Calculated properties

Crystal, System, Functional, θ_max(Cl–Mo–N) [deg]
gaseous MoCl5(hmds)⁻, "doublet, anion of: (bis(trimethylsilyl)amido)pentachloromolybdenum", ωB97X-D3(BJ), 165